bare monoclinic HfO2(-111), ordered monolayer of the carboxylic acid C19H38O2 (R-COOH → RCOO* + H*, R = octadecyl, H* on a surface anion), 2.29 molecules per nm², 1 per cell / r²SCAN+rVV10 on rev-vdW-DF2 geometries (remark: not checked against measurements) / average reaction energy per adsorbate (uncoated surface and gas as reference, negative = favourable) -4.24 eV
amorphous Al2O3 with 7.2 OH per nm², reaction O-H* + Ru(EtCp)2 → O-Ru(EtCp)* + EtCpH (Ru(EtCp)2 = bis(ethylcyclopentadienyl)ruthenium) at a full inhibitor layer of (dimethylamino)trimethylsilane (bound by SiMe3(NMe2) + H* → SiC3H9* + C2H7N; 2.7 per nm²), 1.11 nm² cell, gas at 10 Pa / transition-state theory on r²SCAN+rVV10 (remark: not checked against measurements; a higher saddle may lie on the way; from a constrained structure, not a true saddle; one patch of a glass that a learned potential made; the slab has a lower form; with estimated vibrations) / log10(r_net / s⁻¹) per site at 150 °C, competing reactions neglected -36.0 / log10(r_net / s⁻¹) per site at 250 °C, competing reactions neglected -29.6 / log10(r_net / s⁻¹) per site at 350 °C, competing reactions neglected -25.2
asymmetric 35.4° grain boundary (1 -4 1)/(-11 -4 5) (Σ27) in fluorite CoSi2 / LAK + Landauer transport (remark: the same calculation in r2SCAN missed its lab check on pure metals' clean boundaries; may depend on the cell's size) / Sharvin-corrected specific resistance 2.39 fΩ m² / ⟨R⟩ for electrons impinging from the (1 -4 1) grain 65.2 % / ⟨R⟩ for electrons impinging from the (-11 -4 5) grain 65.7 % / areal Landauer conductance 0.2743 ×10¹⁵ S/m²
bulk LaF3 in P-3c1, etch reaction LaF3(s) + H2(g) → LaHF2(g) + HF(g) / rev-vdW-DF2//r²SCAN+rVV10 (remark: only r2SCAN+rVV10 has a lab check's verdict) / overall reaction energy per atom removed 6.42 eV
InO⁻ + F dissociation channel of electron attachment to an isolated InOF molecule / B2GP-PLYP-D3(BJ)//ωB97X-D3(BJ) (remark: not checked against measurements) / thermochemical onset at 0 K 1.65 eV
GaN (gallium nitride), complex formed by the lithium interstitial and a lithium atom occupying a gallium lattice site (Li_{i}–Li_{Ga}), charge -1, Cs symmetry, local vibrational mode: the 3rd highest of 9 found about its light atoms, mostly of atoms other than the defect's Li and Li, in a phonon gap / PBEsol at r²SCAN's lattice (remark: its lab check passed, but had no case like this; further local modes may be missing) / mode frequency (harmonic) 499 cm⁻¹
decomposition of chemisorbed or physisorbed BBB to surface-bound B2 and B on Co/Si-terminated CoSi(100) / rev-vdW-DF2 (remark: the saddle has no imaginary mode on a rigid slab; the surface itself rearranges) / transition-state B–B bond length for the bond being broken 3.13 angstrom / net QTAIM charge on the adsorbate in the transition state -1.78 e / zero-point energy correction to the forward activation energy -0.03 eV
wurtzite AlN in P63mc, Ce on Al's site / DD-RSH-CAM (remark: not checked against measurements) / highest stable charge state 1 e / lower end of the stable charge-state range 0.00 e